First-principles data

PBE0-D3(BJ)//ωB97X-D3(BJ) run on the gas-phase dissociative ionization e⁻ + Zr(MeCp)Me(OMe) → Zr(MeCp)Me⁺ + OCH3 + 2 e⁻ (remark: not checked against measurements) finished: thermochemical threshold energy at 0 K = 10.52 eV